amorphous mixed oxide of indium, gallium and zinc in the atomic proportions 2:1:3, O atom (bonded to 2 In, 1 Ga and 1 Zn; 3.24 Å from the defect) at interstitial H (charge -1; as a hydroxyl; nearest metals Zn at 2.4 Å, Ga at 2.5 Å, Ga at 2.5 Å, Ga at 2.6 Å and Zn at 3.3 Å) by HSE06 on r2SCAN geometries (remark: such values missed their lab check; a learned potential made the glass; metals trap two of the electrons, and in HSE06 such forms are almost never as stable as charge +1; includes a lasting rearrangement of the glass) -> ¹⁷O QCC (C_Q) -4.44 MHz
4H-SiC, complex of Sc replacing Si and B replacing Si, 4H polytype, charge 0, on the Si site with 4 C at 1.88 to 1.89 Å, atom: Sc with 5 C at 2.11 to 2.90 Å, part of the defect by HSE06 ΔSCF on r2SCAN geometries (remark: such values missed their lab check, which had only other elements) -> Sc 2p core-level shift with respect to Sc_Si in the -1 charge state 1.37 eV
amorphous ternary oxide containing indium and zinc in a mole ratio of 1 to 3, In atom (neighbours O at 2.10, 2.19, 2.20, 2.21 and 2.37 Å; nearest metal Zn at 3.02 Å; 2.1 Å from the defect) at an O vacancy holding one H (charge 0; as H on metal; the missing O was bonded to 1 In and 3 Zn; nearest metals Zn at 1.6 Å, In at 2.1 Å, Zn at 2.1 Å, Zn at 2.1 Å and Zn at 3.1 Å) by LAK on r2SCAN geometries (remark: not checked against measurements; a learned potential made the glass; it may ionize in a larger cell; the isotropic part lacks core polarization; this form is never the stable one in HSE06) -> ¹¹⁵In isotropic hyperfine coupling constant 748 MHz, ¹¹⁵In A-tensor principal value (smallest by absolute value) 718 MHz, ¹¹⁵In hyperfine interaction along the principal axis of second-strongest coupling 721 MHz, strongest principal hyperfine coupling to the indium-115 nucleus 805 MHz
wurtzite AlN (P63mc), Be on Al's site next to interstitial H, charge -1, spin 1/2, about Cs symmetry, nucleus: Al with 4 N at 1.90 to 1.92 Å and 1 H at 1.94 Å, 1.94 Å from the atom with the most spin, mean of 2 alike by hybrid DFT (HSE06) (remark: this charge is never the stable one; the isotropic part lacks core polarization) -> smallest-magnitude principal component of A(²⁷Al) -13.1 MHz, intermediate-magnitude principal component of A(²⁷Al) -18.5 MHz, aluminum-27 A-tensor principal value with the largest magnitude -18.7 MHz
Rh interstitial in hydrogenated amorphous silicon carbonitride (a-SiCN:H, 21 at.% H), q = +1, mean over supercells by DFT (r2SCAN) (remark: the glass is a bond-switching model) -> Rh Bader charge, transition-state configuration of migration 0.17 e, transition-state total magnetic moment for migration 1 μ_B, minimum Rh–neighbour separation at the saddle point of the migration path 1.85 Å, strain energy of the glass at the transition state of migration 1.06 eV
alpha-quartz SiO2, complex of Zr replacing Si and Ge replacing Si, charge -1, spin 1/2, about C1 symmetry, nucleus: Ge with 4 O at 1.80 to 1.95 Å, part of the defect and with the most spin by PBEsol on HSE06 geometries (remark: a lower, rearranged state exists; the isotropic part lacks core polarization) -> ⁷³Ge isotropic HF parameter a -741 MHz, anisotropic ⁷³Ge hyperfine coupling constant b (A∥ = a + 2b) -14.4 MHz
zinc-blende GaAs (F-43m), O on As's site next to O on As's site, charge +2, C2v symmetry, local vibrational mode: the highest of 6, shared by the defect's O and O by DFT (r2SCAN) -> mode kinetic energy fraction on the second of the defect's two O atoms 0.47, mode kinetic energy fraction on one of the two defect O atoms 0.46, mode KE fraction on one Ga (1.99 Å from defect O) 0.04, angular deviation from ⟨111⟩ of the motion of the other atom of the defect's oxygen pair 10 deg
α-GaN, complex of P replacing N and Be replacing Ga, minimum-energy configuration at every charge state by DFT (r2SCAN) (remark: not checked against measurements) -> lowest eigenvalue of the elastic dipole tensor in charge state 0 (positive for lattice expansion) 5.6 eV, intermediate eigenvalue of the elastic dipole tensor in charge state 0 (positive for lattice expansion) 7.7 eV, largest principal value of the elastic dipole tensor in charge state 0 (positive for lattice expansion) 9.0 eV
enol of 2,4-pentanedione on the clean copper (110) surface, undissociated, 0.93 molecules/nm² by rev-vdW-DF2 -> shortest interfacial C-Cu bond, adsorbate C to substrate Cu 2.25 Å
amorphous As2Se3, reaction As-As + HF → As-F + H-As of one molecule with one As-As bond, at one 2.46 Å bond picked as typical, with the attacked As bonded to 2 Se and 1 As, and the leaving As to 2 Se and 1 As at angles of 88° and 105° to the bond by r2SCAN on r2SCAN+rVV10 geometries (remark: not checked against measurements; a learned potential made the glass) -> energy of the pre-reaction complex relative to the gas-phase molecule and the bare glass -0.30 eV
the reaction Al(CH3CH(CH2)CH3)I2* → AlI2* + CH3CH(CH2)CH3* on Al/Cu-terminated η2-CuAl(001) (axes b < c < a) by RPBE//rev-vdW-DF2 -> barrier height from the adsorbed reactant to the transition state 0.62 eV, TS energy vs. gas-phase reactant -0.53 eV
amorphous ternary oxide containing indium and zinc in a mole ratio of 1 to 5, O atom (bonded to 1 In and 2 Zn; to 1 In and 3 Zn without the defect; 2.85 Å from the defect) at an O vacancy holding one H (charge -1; as H on metal; the missing O was bonded to 1 In and 3 Zn; nearest metals Zn at 1.6 Å, Zn at 1.9 Å, In at 2.1 Å, Zn at 2.5 Å and Zn at 3.1 Å) by LAK on r2SCAN geometries (remark: such values missed their lab check; a learned potential made the glass; it may ionize in a larger cell; metals trap two of the electrons, and in HSE06 such forms are almost never as stable as charge +1) -> ¹⁷O QCC (C_Q) 4.13 MHz
bixbyite Y2O3, complex of N replacing O and Ge replacing Y, charge +3, spin 1/2, on the Y site with 6 O at a mean 2.28 Å, about C1 symmetry, nucleus: Y with 6 O at 2.18 to 2.42 Å, 3.3 Å from the atom with the most spin by PBEsol on HSE06 geometries -> atomic spin population (Voronoi partitioning) 0.007 electrons
amorphous mixed oxide of indium, gallium and zinc in the atomic proportions 4:2:3, O atom (neighbours Zn at 1.96 Å (which has 3 O), Zn at 2.00 Å (4 O), In at 2.16 Å (5 O), In at 2.20 Å (4 O); 2.58 Å from the defect) at an O vacancy (charge 0; the missing O was bonded to 2 In and 1 Zn; nearest metals In at 1.8 Å, Zn at 2.0 Å, In at 2.1 Å, In at 3.5 Å and Ga at 3.5 Å) by LAK on r2SCAN geometries (remark: such values missed their lab check; a learned potential made the glass) -> ¹⁷O QCC (C_Q) -2.11 MHz, quadrupolar asymmetry parameter η_Q 0.65
a-In2O3, O atom (bonded to 4 In at 2.11 to 2.26 Å) (the lower in coupling of 2 such), pristine structure from quench run 6 by HSE06 on r2SCAN geometries (remark: such values missed their lab check; a learned potential made the glass) -> ¹⁷O QCC (C_Q) -1.98 MHz
the gas-phase protolysis Ti(CH3)2Cp2 + CH3OH → Ti(CH3O)(CH3)2Cp + CpH by ωB97X-D3(BJ) -> r(Ti–C) of the reacting bond in the first reactant 2.36 Å, BO_Mayer(Ti–C) of the reacting bond in reactant 1 1.91, Ti partial charge in the first reactant (Hirshfeld scheme) 0.34 e, H–O interatomic distance for the bond undergoing reaction in the second reactant 0.96 Å, second-reactant Mayer bond order for the H–O bond that undergoes reaction 0.98
bare monoclinic HfO2(-111), one impact of a neutral 35 eV Ar atom, incident along the normal, aimed at a point 0.1 Å from the highest Hf atom, on a line that passes 1.69 Å from O at the top and 0.10 Å from Hf 0.9 Å below the top, slab at 0 K by r2SCAN molecular dynamics (remark: the total energy wasn't well conserved; one trajectory, not a mean) -> kinetic energy of the remaining atoms at the end of the simulation (590 fs) 5.18 eV, rise in the system's potential energy when the run ends at 590 fs 6.12 eV, accumulated damping loss E_damp to the surrounding solid at the last time step (t = 590 fs) 9.27 eV
polar tetragonal (P4mm) BaTiO3(001) slab between the (001) faces of two short-circuited platinum electrodes, 17-cation-plane film, BaO-ended, fcc Pt epitaxially strained to the film, abrupt interfaces, one polar domain, outermost cation layer at the top interface 100 % Pb, positive bound charge at the top interface by r2SCAN+rVV10 (remark: not checked against measurements) -> out-of-plane electric field in the film (negative when opposite to the polarization) -0.2 MV/cm
clean rutile TiO2(110) surface, surface O atom (bonded to 3 Ti, and to Ti of the adsorbate; 1.2 Å below the adsorbate-free surface's top heavy atom) beside the adsorbed product of the step TiCl4 → TiCl3* + Cl*, 0.87 nm⁻² coverage by HSE06 ΔSCF on r2SCAN+rVV10 geometries (remark: its lab check passed, but had no case like this; the product may have lower forms) -> O 1s core-level binding energy (CLBE, from the surface's pre-adsorption vacuum level, aligned to one measured peak) 536.28 eV, O 1s binding energy shift relative to the substrate peak 0.14 eV
F diffusion along the Σ3 (112)[1-10] symmetric tilt grain boundary in fcc Rh by DFT (r2SCAN) (remark: this method missed its lab check) -> total activation energy for diffusion along [1-10] 0.90 eV, total activation energy for diffusion along [11-1] 2.31 eV, change in diffusion activation energy from bulk to boundary (direction of lowest activation energy) -1.57 eV, lowest grain-boundary diffusion activation energy relative to bulk, including the segregation energy -2.61 eV
Pr-doped m-HfO2 (P21/c), 6.25 cat% Pr, with 1.56% compensating O vacancies, fully relaxed Hf30Pr2O63 supercell, one special quasi-random structure by DFT (LDA) (remark: not checked against measurements) -> relative energy with respect to the ferroelectric Pca2_1 phase -24.3 meV per formula unit
homogeneous gas reaction in which Rh(CH2CHCH2)(CO)2 and In(CH3)3 swap ligands to yield Rh(CH3)(CO)2 and In(CH2CHCH2)(CH3)2 by ωB97M-V//ωB97X-D3(BJ) -> Eckart tunneling correction factor for the highest transition state at 100 °C 1, Eckart tunneling correction factor for the highest transition state at 200 °C 1, Eckart tunneling correction factor for the highest transition state at 300 °C 1, Eckart tunneling correction factor for the highest transition state at 400 °C 1
α-quartz GeO2, Ag replacing Ge by DD-RSH-CAM -> shortest Ag–O bond length, q = +1 1.97 Å, Δr(Ag) from the lattice site, q = +1 1.61 Å, shortest Ag–O bond length, q = 0 1.94 Å, Δr(Ag) from the lattice site, q = 0 1.03 Å, shortest Ag–O bond length, q = -1 1.98 Å, Δr(Ag) from the lattice site, q = -1 0.61 Å
hexagonal La2O3 (P-3m1, trigonal), complex of an O self-interstitial and Si replacing La, charge 0, spin 1/2, about C1 symmetry, nucleus: La with 7 O at 2.37 to 2.72 Å, 2.49 Å from the atom with the most spin by r2SCAN on HSE06 geometries (remark: this charge is never the stable one) -> atomic spin population (Voronoi partitioning) 0.019 electrons
dissociation of adsorbed Ta(CH3)Cl2 to adsorbed TaCl2 and CH3 on N-terminated ε-TaN(10-11) by harmonic transition-state theory on RPBE//rev-vdW-DF2 -> base-10 logarithm of the forward reaction rate constant in s⁻¹ at 200 °C 1.6, base-10 logarithm of the forward reaction rate constant in s⁻¹ at 300 °C 3.5, base-10 logarithm of the forward reaction rate constant in s⁻¹ at 400 °C 4.8, log10 of the backward rate constant in site⁻¹ s⁻¹ at 300 °C and unit coverages 0.6
gas-phase abstraction Sb(N(CH3)2)3 + Cl → Sb(CH3NCH2)(N(CH3)2)2 + HCl by ωB97M-V//ωB97X-D3(BJ) -> heat of reaction ΔH at 298 K -56.7 kJ/mol, Gibbs free energy of reaction at 100 °C and 1 bar -70.4 kJ/mol, Gibbs free energy of reaction at 200 °C and 1 bar -74.3 kJ/mol, Gibbs free energy of reaction at 300 °C and 1 bar -78.4 kJ/mol, Gibbs free energy of reaction at 400 °C and 1 bar -82.5 kJ/mol
atomic Cl adsorbed on Si-terminated tetragonal WSi2(112) precovered with 12.1 Si per nm², 1.24 nm² cell by r2SCAN+rVV10//rev-vdW-DF2 (remark: the same calculation in rev-vdW-DF2 missed its lab check on clean surfaces; the surface itself rearranges) -> adsorption energy E_ads (negative = bound) -3.51 eV, adsorption energy relative to that on the clean surface (positive = destabilized) 0.42 eV
amorphous In-Ga-Zn oxide (In:Ga:Zn = 3:2:1), O atom (bonded to 2 In and 1 Ga at 1.87 to 2.13 Å), defect-free, quenched sample 3 by DFT (r2SCAN) (remark: such values missed their lab check; a learned potential made the glass) -> ¹⁷O QCC (C_Q) 5.99 MHz, quadrupolar asymmetry parameter η_Q 0.05
amorphous In-Ga oxide (In:Ga = 1:1), Ga atom (bonded to 4 O at 1.85 to 1.89 Å) (the higher in coupling of 2 such), defect-free, quenched sample 5 by HSE06 on r2SCAN geometries (remark: such values missed their lab check; a learned potential made the glass) -> quadrupole interaction constant C_Q of the ⁷¹Ga nucleus 23.5 MHz
association complex formed by RhCl3 and SiH(CH3)3 in the gas phase before they exchange ligands to yield RhHCl2 and SiCl(CH3)3, singlet spin state by ωB97M-V//ωB97X-D3(BJ) (remark: not checked against measurements; a ground state's spin is unsure) -> enthalpy relative to the separated reactants at 298 K -135.3 kJ/mol
complex of one oxygen vacancy and 2 hydrogen atoms near the interface of SiO2 on the polar surfaces of GaN, amorphous SiO2 on GaN(000-1) (N face), interface no. 2, 1.4 Å from the interface into the SiO2 by HISS (remark: one site in one model; includes a wider rearrangement of the stack; not checked against measurements) -> energy change upon passivation, with atoms supplied by or released as H2 molecules and the Fermi energy at the center of the GaN bandgap (negative when exothermic) -0.02 eV
Pca2₁ ZrO2 with 3.12% Zn on cation sites, compensated by vacancies on 1.56% of O sites, in-plane lattice fixed to the polar phase's (111) plane at +2% biaxial strain, most stable orientation of this phase, one Zr31ZnO63 special quasirandom structure by r2SCAN+rVV10 -> mean q_B(Zn) 1.36 e, mean q_B(Zr) 2.69 e, mean q_B(O) -1.34 e